| Compound | Space group | System | Method | Remark | Highest zone-center phonon frequency [cm-1] |
|---|---|---|---|---|---|
| CaMg2P2 | P-3m1 | -2.4% axial strain in the [0001] direction | r2SCAN meta-GGA | without LO-TO splitting | 328 |